Calculated properties

4H-SiC in P63mc (+3% biaxial strain in the (10-10) plane) was studied in AM05, where its E_strained − E_unstrained equals 29.84 meV per atom and its average in-plane stress (σxx + σyy)/2 (tensile > 0) equals 14.51 GPa.
hexagonal CsZnAs in P-6m2 was studied in DFT-LDA, where its cell volume per atom equals 28.7 Å^3/atom.
NaAlSnTeSe3 in P1 (at 6 GPa) was studied in optB86b-vdW, where its cell volume per atom equals 24.4 Å^3/atom.
Within rev-vdW-DF2, Nb8Sn in Fmmm is found to have a computed bandgap of 0.00 eV.
Within r²SCAN, rhombohedral YBiO3 in R-3 is found to have a cell volume per atom of 15.5 Å^3/atom.
Within DFT-LDA, monoclinic PbB2Se3S in C2 is found to have a hole effective mass mh* harmonically averaged over directions of 0.394 mₑ and a mixing enthalpy with respect to I422 PbB2Se4 and I422 PbB2S4 of 2.485 meV per atom.
tetragonal Nb3Cu2 in I4/mmm was studied in LAK, where its near-Fermi-level density of states (DOS, window half-width ≈ 0.2 eV) equals 0.571 states/eV per atom.
Ba2AuSi in R3m was studied in PET-OMAD-S (machine-learned potential) (remark: without LO-TO splitting), where its highest optical phonon frequency at Γ equals 249 cm^-1.